r2SCAN+rVV10 run on H-passivated Si(110) with a single H bonded to every outermost Si atom, reaction Si-H* + MoO2Cl2 → Si-(MoO2Cl2·H)*, 1.25 nm² cell finished: length of the new H-Mo bond in the product = 1.69 Å, length of the new O-Si bond in the product = 1.68 Å